Computed values

According to HSE06, AlCu₃Co(110) surface (space group I4mm, No. 107) (7.5 Å film) has a calculated E_g of 0.00 eV. At the PBEsol level, SrZn2AlSi (space group I4mm) shows a single-crystal elastic constant C33 of 133.3 GPa, a single-crystal elastic constant C44 of 57.69 GPa, a polycrystalline Poisson's ratio ν (Hill average) of 0.203, an isotropic aggregate V_P of 5.275 km s⁻¹, a polycrystalline transverse sound velocity of 3.219 km s⁻¹ and a Debye temperature from elastic wave velocities of 394.7 K. At the mBEEF level, the Siᵢ⁰ defect in Y₈Si₃PTe₄ (space group R3̄m, No. 166) (32-atom cell, from the pure elements) (remark: doubtful: it includes the strain energy of another functional's geometry) shows a formation enthalpy of 2.67 eV. According to r²SCAN, the S_Se⁰ defect in Sn₂Pb₂S₃Se (space group P4mm, No. 99) (32-atom cell, from the pure elements) has a formation enthalpy of -0.11 eV.